* Mg2ZnO3 [P-3m1], -0.8% biaxial strain in the (0001) plane: r²SCAN energy relative to the unstrained cell 1.715 meV/atom, mean in-plane stress, positive in tension -3.243 GPa
* In2Ga6Te3Se5 [P3m1, no. 156]: SevenNet-0+D3(BJ) (machine-learned potential) volume 27.9 Å³ per atom
* Ti4PdPt3Sn4 [P-43m, no. 215]: PET-MAD-S 1.6 (machine-learned potential) volume 19.7 Å³ per atom
* InGaSSe [R3m, no. 160], under uniaxial strain of -3% in the [11-20] direction: r²SCAN+D3(BJ) mean electron mass 0.16 electron masses